With DFT-r2SCAN, we obtain for silicon nitride imide(201) surface in Cmc2_1 a surface energy of 2.2 J/m².